First-principles data

crystal  symmetry  case  functional  mean nearest-neighbour (NN) distance of copper for a coordination number of 3 [angstrom]  mean nearest-neighbour (NN) distance of silver for a coordination number of 3 [angstrom]
monoclinic Ag3Cu3Ba4  P2_1/m  (2,2) superlattice  DFT-r2SCAN  2.868  2.954